{"formula": "cubic BAs", "sg": "F-43m", "case": "S on As's site, charge +1, no free-carrier scattering", "xc": "r²SCAN + T-matrix and Boltzmann transport", "remark": "this method missed its lab check on dopants that give free carriers", "defect concentration for a 10% reduction in lattice thermal conductivity at 300 K [cm^-3]": 1e+18, "defect concentration for a 50% reduction in lattice thermal conductivity at 300 K [cm^-3]": 1.2e+19}
{"formula": "α-Ga2O3", "sg": "R-3c", "case": "interstitial H, charge +1, no free-carrier scattering, averaged over directions", "xc": "r²SCAN + T-matrix and Boltzmann transport", "remark": "this method missed its lab check on dopants that give free carriers; the defect's scattering is probably a little low", "defect concentration for a 10% reduction in lattice thermal conductivity at 300 K [cm^-3]": 1.8e+20}
{"formula": "β-Si3N4", "case": "N vacancy, 6h N site, charge +1, no free-carrier scattering, averaged over directions", "xc": "HSE06 (partly with r²SCAN force constants) + T-matrix and Boltzmann transport", "remark": "the same calculation in r2SCAN missed its lab check on dopants that give free carriers; the defect's scattering is probably a little low; this method makes the pure crystal's conductivity far too high; a defect's relative effect may be much too large; a lower structure may have been missed; this charge state may not be the stable one", "defect concentration for a 10% reduction in lattice thermal conductivity at 300 K [cm^-3]": 4.1e+18, "defect concentration for a 50% reduction in lattice thermal conductivity at 300 K [cm^-3]": 6.1e+19}
{"formula": "ZnInGaO4", "sg": "R3m", "case": "Ti on Ga's site, ordered model, charge +1, no free-carrier scattering, averaged over directions", "xc": "r²SCAN + T-matrix and Boltzmann transport", "remark": "this method missed its lab check on dopants that give free carriers; the defect's scattering is probably a little low; the real, disordered material conducts heat much less well", "defect concentration for a 10% reduction in lattice thermal conductivity at 300 K [cm^-3]": 4.3e+20}
{"formula": "4H-SiC", "case": "point defect Ge_C, 4H polytype, hexagonal (h) C site, charge +2, 2 unpaired electrons, no free-carrier scattering, averaged over directions", "xc": "r²SCAN + T-matrix and Boltzmann transport", "remark": "this method missed its lab check on dopants that give free carriers; the defect's scattering is probably a little low; leaves out scattering by the defect's spin or reorientation; rough, as its electronic state depends on the k-points; the force constants are rough; sensitive to a small gap between the defect's levels", "defect concentration for a 10% reduction in lattice thermal conductivity at 300 K [cm^-3]": 1.1e+18, "defect concentration for a 50% reduction in lattice thermal conductivity at 300 K [cm^-3]": 2.7e+19}
{"formula": "zinc-blende GaAs", "sg": "No. 216", "case": "point defect Te_As, charge +1, no free-carrier scattering", "xc": "PBEsol (partly with r²SCAN force constants) + T-matrix and Boltzmann transport", "remark": "the same calculation in r2SCAN missed its lab check on dopants that give free carriers; the defect's scattering is probably a little low", "defect concentration for a 10% reduction in lattice thermal conductivity at 300 K [cm^-3]": 2.7e+19, "defect concentration for a 50% reduction in lattice thermal conductivity at 300 K [cm^-3]": 5.1e+20}
{"formula": "diamond (C)", "case": "point defect Mg_C, charge -2, no free-carrier scattering", "xc": "HSE06 (partly with r²SCAN force constants) + T-matrix and Boltzmann transport", "remark": "the same calculation in r2SCAN missed its lab check on dopants that give free carriers; from a small supercell, whose images affect the defect strongly", "defect concentration for a 10% reduction in lattice thermal conductivity at 300 K [cm^-3]": 1.5e+18, "defect concentration for a 50% reduction in lattice thermal conductivity at 300 K [cm^-3]": 2.3e+19}
{"formula": "cubic AlSb", "case": "Sb vacancy, charge +3, no free-carrier scattering", "xc": "PBEsol (partly with r²SCAN force constants) + T-matrix and Boltzmann transport", "remark": "the same calculation in r2SCAN missed its lab check on dopants that give free carriers; the defect's scattering is probably a little low; a lower structure may have been missed; this charge state may not be the stable one", "defect concentration for a 10% reduction in lattice thermal conductivity at 300 K [cm^-3]": 1.9e+18, "defect concentration for a 50% reduction in lattice thermal conductivity at 300 K [cm^-3]": 2.5e+19}
{"formula": "wurtzite AlN", "sg": "No. 186", "case": "point defect Er_Al, neutral, averaged over directions", "xc": "r²SCAN + T-matrix and Boltzmann transport", "remark": "this method missed its lab check", "defect concentration for a 10% reduction in lattice thermal conductivity at 300 K [cm^-3]": 1.4e+18, "defect concentration for a 50% reduction in lattice thermal conductivity at 300 K [cm^-3]": 3.8e+19}
{"formula": "α-Al2O3", "case": "point defect N_O, charge +5, N relaxed off the site, like an interstitial beside a vacancy, no free-carrier scattering, averaged over directions", "xc": "PBEsol (partly with r²SCAN force constants) + T-matrix and Boltzmann transport", "remark": "the same calculation in r2SCAN missed its lab check on dopants that give free carriers; the defect's scattering is probably a little low", "defect concentration for a 10% reduction in lattice thermal conductivity at 300 K [cm^-3]": 1.5e+19, "defect concentration for a 50% reduction in lattice thermal conductivity at 300 K [cm^-3]": 2.3e+20}
{"formula": "bixbyite In2O3", "sg": "No. 206", "case": "point defect Al_In, S6-symmetric In site, neutral", "xc": "r²SCAN + T-matrix and Boltzmann transport", "remark": "this method missed its lab check", "defect concentration for a 10% reduction in lattice thermal conductivity at 300 K [cm^-3]": 1.9e+20}
{"formula": "wurtzite ZnO", "sg": "P63mc", "case": "Bi on Zn's site, charge +1, no free-carrier scattering, averaged over directions", "xc": "HSE06 (partly with r²SCAN force constants) + T-matrix and Boltzmann transport", "remark": "the same calculation in r2SCAN missed its lab check on dopants that give free carriers; the defect's scattering is probably a little low", "defect concentration for a 10% reduction in lattice thermal conductivity at 300 K [cm^-3]": 3e+18, "defect concentration for a 50% reduction in lattice thermal conductivity at 300 K [cm^-3]": 7.6e+19}
{"formula": "diamond-cubic Ge", "sg": "Fd-3m", "case": "interstitial Mg, charge +2, no free-carrier scattering", "xc": "r²SCAN + T-matrix and Boltzmann transport", "remark": "this method missed its lab check on dopants that give free carriers", "defect concentration for a 10% reduction in lattice thermal conductivity at 300 K [cm^-3]": 3.6e+19}
{"formula": "wurtzite GaN", "case": "point defect Si_N, charge -1, no free-carrier scattering, averaged over directions", "xc": "PBEsol (partly with r²SCAN force constants) + T-matrix and Boltzmann transport", "remark": "the same calculation in r2SCAN missed its lab check on dopants that give free carriers; the defect's scattering is probably a little low; the change in the bonds probably reaches beyond the atoms calculated", "defect concentration for a 10% reduction in lattice thermal conductivity at 300 K [cm^-3]": 7.5e+18, "defect concentration for a 50% reduction in lattice thermal conductivity at 300 K [cm^-3]": 1.1e+20}
{"formula": "zinc-blende InAs", "sg": "F-43m", "case": "Be on In's site, charge -1, no free-carrier scattering", "xc": "HSE06 (partly with r²SCAN force constants) + T-matrix and Boltzmann transport", "remark": "the same calculation in r2SCAN missed its lab check on dopants that give free carriers; the defect's scattering is probably a little low", "defect concentration for a 10% reduction in lattice thermal conductivity at 300 K [cm^-3]": 2e+19, "defect concentration for a 50% reduction in lattice thermal conductivity at 300 K [cm^-3]": 2.9e+20}
{"formula": "zinc-blende BP", "sg": "No. 216", "case": "point defect Sb_B, charge +2, no free-carrier scattering", "xc": "HSE06 (partly with r²SCAN force constants) + T-matrix and Boltzmann transport", "remark": "the same calculation in r2SCAN missed its lab check on dopants that give free carriers; from a small supercell, whose images affect the defect strongly", "defect concentration for a 10% reduction in lattice thermal conductivity at 300 K [cm^-3]": 1e+18, "defect concentration for a 50% reduction in lattice thermal conductivity at 300 K [cm^-3]": 2.5e+19}
{"formula": "cubic AlAs", "case": "point defect Se_As, charge +1, no free-carrier scattering", "xc": "r²SCAN + T-matrix and Boltzmann transport", "remark": "this method missed its lab check on dopants that give free carriers; the defect's scattering is probably a little low; the change in the bonds probably reaches beyond the atoms calculated", "defect concentration for a 10% reduction in lattice thermal conductivity at 300 K [cm^-3]": 7.4e+19}
{"formula": "zinc-blende InP", "sg": "F-43m", "case": "Sb on In's site, charge +1, 1 unpaired electron, no free-carrier scattering", "xc": "r²SCAN + T-matrix and Boltzmann transport", "remark": "this method missed its lab check on dopants that give free carriers; the defect's scattering is probably a little low; leaves out scattering by the defect's spin or reorientation", "defect concentration for a 10% reduction in lattice thermal conductivity at 300 K [cm^-3]": 6.5e+17, "defect concentration for a 50% reduction in lattice thermal conductivity at 300 K [cm^-3]": 2.2e+19}
{"formula": "B1 MgO", "case": "point defect Sc_Mg, charge +1, no free-carrier scattering", "xc": "r²SCAN + T-matrix and Boltzmann transport", "remark": "this method missed its lab check on dopants that give free carriers; the defect's scattering is probably a little low", "defect concentration for a 10% reduction in lattice thermal conductivity at 300 K [cm^-3]": 1e+20}
{"formula": "zinc-blende GeSi", "case": "point defect Ni_Ge, ordered model, neutral", "xc": "PBEsol (partly with r²SCAN force constants) + T-matrix and Boltzmann transport", "remark": "the same calculation in r2SCAN missed its lab check; rough, as its electronic state depends on the k-points; the real, disordered material conducts heat much less well; the force constants are rough", "defect concentration for a 10% reduction in lattice thermal conductivity at 300 K [cm^-3]": 5.5e+17, "defect concentration for a 50% reduction in lattice thermal conductivity at 300 K [cm^-3]": 1.6e+19}
{"formula": "diamond cubic Si", "case": "point defect Ni_i, neutral", "xc": "r²SCAN + T-matrix and Boltzmann transport", "remark": "this method missed its lab check; rough, as an atom is too loosely held to be harmonic", "defect concentration for a 10% reduction in lattice thermal conductivity at 300 K [cm^-3]": 5.2e+18, "defect concentration for a 50% reduction in lattice thermal conductivity at 300 K [cm^-3]": 8.5e+19}
{"formula": "monoclinic HfO2", "sg": "P21/c", "case": "V on Hf's site, charge +1, no free-carrier scattering, averaged over directions", "xc": "r²SCAN + T-matrix and Boltzmann transport", "remark": "this method missed its lab check on dopants that give free carriers; the defect's scattering is probably a little low; the host's anharmonic force constants fit less well than usual", "defect concentration for a 10% reduction in lattice thermal conductivity at 300 K [cm^-3]": 5e+19, "defect concentration for a 50% reduction in lattice thermal conductivity at 300 K [cm^-3]": 7.5e+20}